Simulation summary

A Hf_In center in orthorhombic SnIn2O5 (Pnma, No. 62) was studied in a hydrogen-like model (on r2SCAN's band mass) (remark: a hydrogen-like estimate), where its defect's donor level by HSE06, below the conduction-band bottom equals 0.01 eV and its defect's deepest level by HSE06, from the nearer band edge equals 0.01 eV.
When SiTe (amorphous) is measured, the optical gap is 1.24 eV (mobility edge to mobility edge transition, pump-probe reflectivity). rhombohedral SiTe (silicon monotelluride) (R3m, No. 160) was studied in HSE06, where its computed least direct gap equals 0.34 eV and its computed band gap with spin-orbit coupling equals 0.11 eV.
spinel cadmium thioaluminate(311) surface (Fd-3m, No. 227) (another cut) was studied in r²SCAN, where its surface energy equals 0.76 J/m².
Within the study of doping limits (r2SCAN+rVV10, against HSE06's band edges), tetragonal SnAl2Te (I-42d, No. 122) is found to have a n-type doping limit below the conduction-band bottom of 0.40 eV and a p-type doping limit above the valence-band top of 0.27 eV.
A Li_Mg center in rhombohedral Mg2TeSe (R3m, No. 160) was studied in the study of a defect (r2SCAN+rVV10, along one configuration coordinate), where its defect's Huang-Rhys factor equals 17.8 and its room-temperature width of the acceptor's emission band equals 0.39 eV.
hexagonal BeNaAs (P63/mmc, No. 194) was studied in HSE06, where its computed band gap equals 1.99 eV.
alpha-Pt3Nb(102) surface was studied in r2SCAN+rVV10, where its work function equals 5.11 eV.
Within r²SCAN, Li2GaBO4 (I-4) is found to have a shear modulus of 71.1 GPa and a Young's modulus of 179 GPa.
Within HSE06 with spin-orbit coupling where it matters, at 300 K, orthorhombic MoTbB4 (Pbam, No. 55) (remark: without spin-orbit coupling) is found to have a density-of-states mass of the holes in HSE06 of 1.10 mₑ.
In experiments on Tl2GeS3 (P-1), the density is 5.95 g/cm³ (triclinic, calculated from measured cell, X-ray). Tl2GeS3 (P-1) was studied in r²SCAN, where its density equals 5.75 g/cm³, its energy above competing phases equals -5 meV/atom and its cohesive energy equals 3.33 eV/atom.
Within r2SCAN+rVV10, trigonal Cd3Au (P-3c1, No. 165) is found to have a magnetic moment of 0.00 μB per atom.
Within band alignment in G0W0 (on r2SCAN's bands), colquiriite-type LiSAF(10-10) surface is found to have an ionisation energy by G0W0 of 12.49 eV and an electron affinity by G0W0 of -0.17 eV.
orthorhombic AlAg2Sr2(100) surface (Immm, No. 71) was studied in r²SCAN (remark: on (100), N next to Sr, H to Ag and Sr), where its barrier to splitting gaseous NH3 in r2SCAN equals 0.31 eV, its barrier to splitting adsorbed NH3 in r2SCAN equals 1.02 eV and its transition-state energy for splitting NH3 in r2SCAN equals 0.31 eV.
orthorhombic neodymium orthoborate was studied in r²SCAN (remark: 4f levels left out), where its computed least direct gap equals 5.25 eV.
monoclinic Ta3HoO9 (P21/m, No. 11) (gap: HSE06, wavelength: 589, thickness: 500) was studied in r2SCAN with independent particles and HSE06's gap, where its spread of the onset of absorption between polarisations equals 0.19 eV, its absorption coefficient at 589 nm equals 0.00 per μm, its limiting solar efficiency of a film 500 nm thick equals 0.0 %, its electronic permittivity by independent particles equals 4.53 and its Abbe number equals 30.5.
Within the study of adsorption in HSE06+D4 (starting from r2SCAN's structures), hexagonal Ir3HfB4(10-10) surface (P63/m, No. 176) is found to have an adsorption energy of H by HSE06+D4 of -0.94 eV, an adsorption energy of S by HSE06+D4 of -3.39 eV and an adsorption energy of H less that of S by HSE06+D4 of 2.45 eV.
Within r2SCAN+U, monoclinic VHfO4 (P2/c, No. 13) is found to have a bulk modulus of 245 GPa.
Within HSE06, dolomite-type SrSn(BO3)2 (R-3) is found to have a computed band gap of 5.85 eV.
Within r2SCAN+rVV10, rhombohedral BTe(0001) surface (R-3m, No. 166) is found to have a surface energy of 0.15 J/m².
tetragonal InLa5Se4 (I4/m, No. 87) was studied in r2SCAN+rVV10, where its density equals 6.32 g/cm³, its energy above competing phases equals 26 meV/atom, its cohesive energy equals 5.39 eV/atom and its states at Fermi level equals 0.42 per eV per atom.
Within r2SCAN, against HSE06's band edges, an O_Lu center in monoclinic LuTaO4 (lutetium tantalate) (P2/c, No. 13) is found to have a defect's donor level, below the conduction-band bottom of 5.24 eV, a defect's acceptor level, above the valence-band top of 1.52 eV and a defect's deepest level, from the nearer band edge of 2.31 eV.
Within HSE06 with spin-orbit coupling, 2H-NbLiS2 is found to have a computed band gap of 1.14 eV.
A neutral S vacancy in tetragonal Na3SbS4 (P-421c) was studied in r2SCAN+rVV10, where its change of the net moment by a vacancy equals 0.00 μB.
Within r2SCAN+rVV10, monoclinic HgCsBr3 (C2/c, No. 15) is found to have a density of 5.29 g/cm³, an energy above competing phases of -10 meV/atom and a cohesive energy of 2.38 eV/atom.